Calculated properties

compound, case, functional, remark, result
non-crystalline HfO2 with 6.7 surface OH groups per square nanometer, "Hf(NO3)4 adsorbed on a full inhibitor layer of aniline (bound by aniline + OH* → C6H6N* + H2O; 4.2 per nm²), less one molecule per cell,, simulation cell cross-section 1.19 nm²", transition-state theory on HSE06-D3(BJ)//r²SCAN+rVV10, not checked against measurements; one patch of a glass that a learned potential made; with estimated vibrations, activation energy of non-dissociative desorption at 250 °C (Arrhenius) 0.67 eV; log10 of the molecular desorption rate constant in s⁻¹ at 150 °C 9.7; log10 of the molecular desorption rate constant in s⁻¹ at 250 °C 11.2; log10 of the molecular desorption rate constant in s⁻¹ at 350 °C 12.2
"Ru (0001), bare", "bis(cyclopentadienyl)dimethylhafnium adsorbed on a full inhibitor layer of (dimethylamino)trimethylsilane (bound by SiMe3(NMe2) → SiC5H14N* + ½ H2; 1.9 per nm²), simulation cell cross-section 1.57 nm²", transition-state theory on optB88-vdW//r²SCAN+rVV10, not checked against measurements; with estimated vibrations, activation energy of non-dissociative desorption at 250 °C (Arrhenius) 0.65 eV; log10 of the molecular desorption rate constant in s⁻¹ at 150 °C 10.1; log10 of the molecular desorption rate constant in s⁻¹ at 250 °C 11.6; log10 of the molecular desorption rate constant in s⁻¹ at 350 °C 12.5
"model of the native oxide film on cobalt, wurtzite CoO(0001) with bridging OH at a surface density of 5.7 nm⁻²", "MoO2Cl2 adsorbed on a full inhibitor layer of acetylacetone (enol) (bound by Hacac + OH* → C5H7O2* + H2O; 2.8 per nm²), simulation cell cross-section 1.40 nm²", transition-state theory on HSE06-D3(BJ)//r²SCAN+rVV10, not checked against measurements; with estimated vibrations, activation energy of non-dissociative desorption at 400 °C (Arrhenius) 2.38 eV; log10 of the molecular desorption rate constant in s⁻¹ at 250 °C -5.2; log10 of the molecular desorption rate constant in s⁻¹ at 400 °C -0.1; log10 of the molecular desorption rate constant in s⁻¹ at 550 °C 3.1
"AlN(0001), with NH2 on three in four of the top Al atoms and NH3 on the rest, carrying the product of N-H* + Mo(NMe2)4 → N-Mo(NMe2)3* + HNMe2", "H2 adsorbed, 1.00 nm² cell", transition-state theory on optB88-vdW//r²SCAN+rVV10, not checked against measurements; its electronic state is in doubt; the polar slab has an unscreened field; the precursor's own reaction is doubtful; the reference surface relaxed to a lower form, activation energy of non-dissociative desorption at 250 °C (Arrhenius) 0.04 eV; log10 of the molecular desorption rate constant in s⁻¹ at 150 °C 11.9; log10 of the molecular desorption rate constant in s⁻¹ at 250 °C 12.0; log10 of the molecular desorption rate constant in s⁻¹ at 350 °C 12.1; log10 of the molecular desorption rate constant in s⁻¹ at 450 °C 12.1
"Co (0001), bare", "dicobalt hexacarbonyl tert-butylacetylene adsorbed, simulation cell cross-section 1.47 nm²", transition-state theory on optB88-vdW//r²SCAN+rVV10, not checked against measurements, activation energy of non-dissociative desorption at 250 °C (Arrhenius) 4.11 eV; log10 of the molecular desorption rate constant in s⁻¹ at 150 °C -27.6; log10 of the molecular desorption rate constant in s⁻¹ at 250 °C -18.2; log10 of the molecular desorption rate constant in s⁻¹ at 350 °C -11.9; log10 of the molecular desorption rate constant in s⁻¹ at 450 °C -7.3
OH-terminated wurtzite ZnO(0001) with a bridging hydroxyl density of 5.6 nm⁻², "tricarbonyl(2,3-dimethylbutadiene)ruthenium adsorbed, simulation cell cross-section 1.08 nm²", transition-state theory on ωB97M-V//r²SCAN+rVV10, "not checked against measurements; a lower, reacted state exists; the polar slab has an unscreened field", activation energy of non-dissociative desorption at 250 °C (Arrhenius) 0.74 eV; log10 of the molecular desorption rate constant in s⁻¹ at 150 °C 9.1; log10 of the molecular desorption rate constant in s⁻¹ at 250 °C 10.8; log10 of the molecular desorption rate constant in s⁻¹ at 350 °C 11.9; log10 of the molecular desorption rate constant in s⁻¹ at 450 °C 12.7
"amorphous Si3N4 film surface with NH2 and NH site densities of 4.3 and 4.3 nm⁻², respectively", "Mo(CO)6 adsorbed on a full inhibitor layer of octylphosphonic acid (bound by OctPO3H2 + NH2* → PC8H18O3* + NH3; 4.3 per nm²), less one molecule per cell,, simulation cell cross-section 1.16 nm²", transition-state theory on r²SCAN+rVV10, not checked against measurements; one patch of a glass that a learned potential made; the reference layer relaxed to a lower form; the slab has a lower form; with estimated vibrations, "activation energy of non-dissociative desorption at 250 °C (Arrhenius) 0.38 eV; log10 of the pre-exponential for desorption of the adsorbed molecule without reaction, in s⁻¹, at 250 °C 16.4; log10 of the molecular desorption rate constant in s⁻¹ at 150 °C 11.9; log10 of the molecular desorption rate constant in s⁻¹ at 250 °C 12.8"
"Si(100)-(2×1), with one H on each dimer atom, carrying the product of Si-H* + Ru(cymene)(chd) → Si-Ru(cymene)(chd·H)*", "H2 adsorbed, simulation cell cross-section 1.18 nm²", transition-state theory on optB88-vdW//r²SCAN+rVV10, not checked against measurements; the precursor's own reaction is doubtful, activation energy of non-dissociative desorption at 250 °C (Arrhenius) 0.02 eV; log10 of the molecular desorption rate constant in s⁻¹ at 150 °C 11.7; log10 of the molecular desorption rate constant in s⁻¹ at 250 °C 11.7; log10 of the molecular desorption rate constant in s⁻¹ at 350 °C 11.7; log10 of the molecular desorption rate constant in s⁻¹ at 450 °C 11.7
a-MoO3 surface (4.1 OH nm⁻²) representing the native oxide of molybdenum, "H2O adsorbed on a full inhibitor layer of ethanol (bound by EtOH + OH* → C2H5O* + H2O; 3.4 per nm²), simulation cell cross-section 1.46 nm²", transition-state theory on r²SCAN+rVV10, this method missed its lab check on layers' densities and losses; one patch of a glass that a learned potential made, "activation energy of non-dissociative desorption at 250 °C (Arrhenius) 0.39 eV; log10 of the pre-exponential for desorption of the adsorbed molecule without reaction, in s⁻¹, at 250 °C 16.3; log10 of the molecular desorption rate constant in s⁻¹ at 150 °C 11.6; log10 of the molecular desorption rate constant in s⁻¹ at 250 °C 12.5; log10 of the molecular desorption rate constant in s⁻¹ at 350 °C 13.1"
non-crystalline Al2O3 with 7.2 surface OH groups per square nanometer, "bis(acetylacetonato)dioxomolybdenum adsorbed on a full inhibitor layer of aniline (bound by aniline + OH* → C6H6N* + H2O; 4.5 per nm²), simulation cell cross-section 1.11 nm²", transition-state theory on rev-vdW-DF2//r²SCAN+rVV10, not checked against measurements; crowded by its periodic images; one patch of a glass that a learned potential made; the slab has a lower form; with estimated vibrations, activation energy of non-dissociative desorption at 250 °C (Arrhenius) 0.62 eV; log10 of the molecular desorption rate constant in s⁻¹ at 150 °C 11.1; log10 of the molecular desorption rate constant in s⁻¹ at 250 °C 12.6
"Si0.5Ge0.5(100) terminated with OH on the Si atom and H on the Ge atom of every dimer, on alternate sides of the row", "Mo(CO)6 adsorbed, simulation cell cross-section 1.22 nm²", transition-state theory on optB88-vdW//r²SCAN+rVV10, not checked against measurements; one random arrangement of the alloy, activation energy of non-dissociative desorption at 250 °C (Arrhenius) 0.59 eV; log10 of the molecular desorption rate constant in s⁻¹ at 150 °C 9.9; log10 of the molecular desorption rate constant in s⁻¹ at 250 °C 11.3; log10 of the molecular desorption rate constant in s⁻¹ at 350 °C 12.2; log10 of the molecular desorption rate constant in s⁻¹ at 450 °C 12.8
"W (110), bare", "(cyclopentadienyl)tris(dimethylamido)hafnium adsorbed on a full inhibitor layer of aniline (bound by aniline → C6H6N* + ½ H2; 2.7 per nm²), simulation cell cross-section 1.48 nm²", transition-state theory on r²SCAN+rVV10, not checked against measurements; with estimated vibrations, "activation energy of non-dissociative desorption at 250 °C (Arrhenius) 0.85 eV; log10 of the pre-exponential for desorption of the adsorbed molecule without reaction, in s⁻¹, at 250 °C 19.1; log10 of the molecular desorption rate constant in s⁻¹ at 150 °C 8.9; log10 of the molecular desorption rate constant in s⁻¹ at 250 °C 10.9; log10 of the molecular desorption rate constant in s⁻¹ at 350 °C 12.2"
"NiAl (110), bare", "MoO2Cl2 adsorbed on a full inhibitor layer of aniline (bound by aniline → C6H6N* + ½ H2; 4.3 per nm²), less one molecule per cell,, simulation cell cross-section 0.92 nm²", transition-state theory on optB88-vdW//r²SCAN+rVV10, not checked against measurements; with estimated vibrations, activation energy of non-dissociative desorption at 400 °C (Arrhenius) 2.08 eV; log10 of the molecular desorption rate constant in s⁻¹ at 250 °C -1.6; log10 of the molecular desorption rate constant in s⁻¹ at 400 °C 2.9; log10 of the molecular desorption rate constant in s⁻¹ at 550 °C 5.7
bare Pt(111), "tetrakis(dimethylamido)hafnium adsorbed on a full inhibitor layer of butanal (bound by butanal → C4H7O* + ½ H2; 5.4 per nm²), less one molecule per cell,, 1.67 nm² cell", transition-state theory on r²SCAN+rVV10, not checked against measurements; the reference layer relaxed to a lower form; with estimated vibrations, "activation energy of non-dissociative desorption at 250 °C (Arrhenius) 0.68 eV; log10 of the pre-exponential for desorption of the adsorbed molecule without reaction, in s⁻¹, at 250 °C 19.1; log10 of the molecular desorption rate constant in s⁻¹ at 150 °C 11.0; log10 of the molecular desorption rate constant in s⁻¹ at 250 °C 12.5"
"Mo (110), bare", "MoO2Cl2 adsorbed on a full inhibitor layer of (dimethylamino)dimethyl(octyl)silane (bound by SiMe2(nOct)(NMe2) → SiC12H28N* + ½ H2; 2.6 per nm²), simulation cell cross-section 1.54 nm²", transition-state theory on rev-vdW-DF2//r²SCAN+rVV10, "not checked against measurements; the adsorbed precursor is ionized, so this holds only at about one per cell; with estimated vibrations", activation energy of non-dissociative desorption at 400 °C (Arrhenius) 0.99 eV; log10 of the molecular desorption rate constant in s⁻¹ at 250 °C 6.9; log10 of the molecular desorption rate constant in s⁻¹ at 400 °C 9.0; log10 of the molecular desorption rate constant in s⁻¹ at 550 °C 10.4
"amorphous WO3 with 4.1 OH per nm² (a model of tungsten's native oxide), carrying the product of O-H* + Mo(NMe2)4 → O-Mo(NMe2)3* + HNMe2", "H2 adsorbed, simulation cell cross-section 1.46 nm²", transition-state theory on HSE06-D3(BJ)//r²SCAN+rVV10, not checked against measurements; one patch of a glass that a learned potential made; the precursor's own reaction is doubtful, activation energy of non-dissociative desorption at 250 °C (Arrhenius) 0.01 eV; log10 of the molecular desorption rate constant in s⁻¹ at 150 °C 12.4; log10 of the molecular desorption rate constant in s⁻¹ at 250 °C 12.4; log10 of the molecular desorption rate constant in s⁻¹ at 350 °C 12.5; log10 of the molecular desorption rate constant in s⁻¹ at 450 °C 12.4
"TiN (100), bare", "RuO4 adsorbed on a full inhibitor layer of methanesulfonic acid (bound by MeSO3H → CH3SO3* + ½ H2; 5.6 per nm²), simulation cell cross-section 1.78 nm²", transition-state theory on rev-vdW-DF2//r²SCAN+rVV10, "not checked against measurements; its electronic state is in doubt; the adsorbed precursor is ionized, so this holds only at about one per cell; with estimated vibrations", activation energy of non-dissociative desorption at 250 °C (Arrhenius) 0.48 eV; log10 of the molecular desorption rate constant in s⁻¹ at 150 °C 9.6; log10 of the molecular desorption rate constant in s⁻¹ at 250 °C 10.7; log10 of the molecular desorption rate constant in s⁻¹ at 350 °C 11.5
"Cu (111), bare", "tricarbonyl(trimethylenemethane)ruthenium adsorbed on a full inhibitor layer of HCOOH (bound by HCOOH → CHO2* + ½ H2; 6.7 per nm²), less one molecule per cell,, simulation cell cross-section 1.48 nm²", transition-state theory on r²SCAN+rVV10, not checked against measurements; with estimated vibrations, "activation energy of non-dissociative desorption at 250 °C (Arrhenius) 0.68 eV; log10 of the pre-exponential for desorption of the adsorbed molecule without reaction, in s⁻¹, at 250 °C 17.6; log10 of the molecular desorption rate constant in s⁻¹ at 150 °C 9.5; log10 of the molecular desorption rate constant in s⁻¹ at 250 °C 11.0; log10 of the molecular desorption rate constant in s⁻¹ at 350 °C 12.1"
(101)-oriented α-cristobalite SiO2 capped with 4.9 NH2 per nm² of surface, "methoxo(methyl)bis(methylcyclopentadienyl)hafnium adsorbed, simulation cell cross-section 1.63 nm²", transition-state theory on r²SCAN+rVV10, "not checked against measurements; the slab has a lower form; the surface is metastable, as it has a lower form", "activation energy of non-dissociative desorption at 250 °C (Arrhenius) 0.85 eV; log10 of the pre-exponential for desorption of the adsorbed molecule without reaction, in s⁻¹, at 250 °C 18.6; log10 of the molecular desorption rate constant in s⁻¹ at 150 °C 8.5; log10 of the molecular desorption rate constant in s⁻¹ at 250 °C 10.4; log10 of the molecular desorption rate constant in s⁻¹ at 350 °C 11.7; log10 of the molecular desorption rate constant in s⁻¹ at 450 °C 12.6"
non-crystalline InGaZnO4 with 6.9 surface OH groups per square nanometer, "bis(cyclopentadienyl)ruthenium adsorbed, simulation cell cross-section 1.16 nm²", transition-state theory on optB88-vdW//r²SCAN+rVV10, not checked against measurements; one patch of a glass that a learned potential made; the slab has a lower form, activation energy of non-dissociative desorption at 250 °C (Arrhenius) 0.95 eV; log10 of the molecular desorption rate constant in s⁻¹ at 150 °C 5.2; log10 of the molecular desorption rate constant in s⁻¹ at 250 °C 7.4; log10 of the molecular desorption rate constant in s⁻¹ at 350 °C 8.8; log10 of the molecular desorption rate constant in s⁻¹ at 450 °C 9.9
"bare cubic TaN(100), distorted", "MoOF4 adsorbed, 1.54 nm² cell", transition-state theory on r²SCAN+rVV10, not checked against measurements; a structure isn't fully relaxed; the ideal slab's distortion is peculiar to this cell, "activation energy of non-dissociative desorption at 250 °C (Arrhenius) 6.46 eV; log10 of the pre-exponential for desorption of the adsorbed molecule without reaction, in s⁻¹, at 250 °C 19.0; log10 of the molecular desorption rate constant in s⁻¹ at 150 °C -58.1; log10 of the molecular desorption rate constant in s⁻¹ at 250 °C -43.3; log10 of the molecular desorption rate constant in s⁻¹ at 350 °C -33.3; log10 of the molecular desorption rate constant in s⁻¹ at 450 °C -26.1"
"amorphous Ta2O5 with 4.7 OH per nm², carrying the product of O-H* + Mo(NMe2)4 → O-Mo(NMe2)3* + HNMe2 (with further changes of bonds)", "H2 adsorbed, simulation cell cross-section 1.27 nm²", transition-state theory on ωB97M-V//r²SCAN+rVV10, not checked against measurements; one patch of a glass that a learned potential made; the precursor's own reaction is doubtful; the slab has a lower form, activation energy of non-dissociative desorption at 250 °C (Arrhenius) 0.06 eV; log10 of the molecular desorption rate constant in s⁻¹ at 150 °C 12.7; log10 of the molecular desorption rate constant in s⁻¹ at 250 °C 12.9; log10 of the molecular desorption rate constant in s⁻¹ at 350 °C 13.0; log10 of the molecular desorption rate constant in s⁻¹ at 450 °C 13.0
"Ir (111), bare", "MoO2Cl2 adsorbed on a full inhibitor layer of (dimethylamino)trimethylsilane (bound by SiMe3(NMe2) → SiC5H14N* + ½ H2; 1.9 per nm²), less one molecule per cell,, simulation cell cross-section 1.59 nm²", transition-state theory on optB88-vdW//r²SCAN+rVV10, not checked against measurements; with estimated vibrations, activation energy of non-dissociative desorption at 400 °C (Arrhenius) 2.00 eV; log10 of the molecular desorption rate constant in s⁻¹ at 250 °C -1.4; log10 of the molecular desorption rate constant in s⁻¹ at 400 °C 3.0; log10 of the molecular desorption rate constant in s⁻¹ at 550 °C 5.7
"bare WC(0001), ending in W", "MoCl5 adsorbed on a full inhibitor layer of (dimethylamino)trimethylsilane (bound by SiMe3(NMe2) → SiC4H12N* + CH3*; 1.1 per nm²), 0.88 nm² cell", transition-state theory on r²SCAN+rVV10, not checked against measurements; with estimated vibrations, "activation energy of non-dissociative desorption at 400 °C (Arrhenius) 4.02 eV; log10 of the pre-exponential for desorption of the adsorbed molecule without reaction, in s⁻¹, at 400 °C 19.0; log10 of the molecular desorption rate constant in s⁻¹ at 250 °C -19.7; log10 of the molecular desorption rate constant in s⁻¹ at 400 °C -11.1; log10 of the molecular desorption rate constant in s⁻¹ at 550 °C -5.6"